HSE06 predicts that a neutral Zr-on-Ta antisite in ZrTiTa2Si8 in Amm2 (36-atom cell, from the pure elements) (remark: doubtful: it includes the strain energy of another functional's geometry) has a formation energy of -1.17 eV.
r2SCAN+SOC predicts that a neutral Au-site vacancy in orthorhombic La<sub>2</sub>PtAuZn<sub>4</sub> in Amm2 (relative to the pure elements, supercell of 32 atoms) (remark: doubtful: it includes the strain energy of another functional's geometry) has a formation energy of 1.78 eV.
HSE06 gives a neutral O-site vacancy (next to 3 Fe and 1 Zn) in cubic MnZnFe<sub>4</sub>O<sub>8</sub> in F-43m (relative to the pure elements, supercell of 28 atoms) (remark: doubtful: it includes the strain energy of another functional's geometry) a formation energy of 4.25 eV.
r2SCAN predicts that a neutral Li interstitial in rhombohedral potassium metatantalate in R-3 (relative to the pure elements, supercell of 40 atoms) has a formation energy of 0.71 eV.
LDA gives neutral interstitial Te in cubic Co<sub>2</sub>PtTe<sub>4</sub> in Fd-3m (relative to the pure elements, supercell of 28 atoms) (remark: doubtful: it includes the strain energy of another functional's geometry) a formation energy of 2.19 eV.
optPBE-vdW predicts that neutral interstitial Sr in hexagonal SrHf<sub>3</sub>N<sub>4</sub> in P6<sub>3</sub>/mmc (relative to the pure elements, supercell of 48 atoms) (remark: doubtful: it includes the strain energy of another functional's geometry) has a formation energy of 10.34 eV.
PET-OMat-S (machine-learned potential) predicts that a neutral Au-site vacancy (site 1 of 3) in trigonal Ni<sub>3</sub>Au<sub>3</sub>InSn<sub>5</sub> in P3m1 (relative to the pure elements, supercell of 36 atoms) has a formation energy of 1.17 eV.
PET-OMat-S (machine-learned potential) predicts that a neutral Pt vacancy in PtPd3Ga4 in R3 (32-atom cell, from the pure elements) has a formation energy of 1.75 eV.
r2SCAN+SOC gives neutral antisite Pd on the Al sublattice (4-fold site) in orthorhombic La<sub>2</sub>Pd<sub>4</sub>InAl<sub>3</sub> in C222 (relative to the pure elements, supercell of 30 atoms) (remark: doubtful: it includes the strain energy of another functional's geometry) a formation energy of 0.25 eV.
WC gives a neutral O interstitial in trigonal NaFeAlH<sub>6</sub> in P312 (relative to the pure elements, supercell of 72 atoms) (remark: doubtful: it includes the strain energy of another functional's geometry) a formation energy of -2.08 eV.
LDA gives a neutral Co-on-Cu antisite (next to 3 Al, 2 Co, 2 Cu and 2 Ti) in Ti2CoCu3Al2 in Pm (32-atom cell, from the pure elements) (remark: doubtful: it includes the strain energy of another functional's geometry) a formation energy of -0.16 eV.
rVV10 gives neutral interstitial Ta in orthorhombic TaNiTe<sub>2</sub> in Pmna (relative to the pure elements, supercell of 32 atoms) a formation energy of 2.40 eV.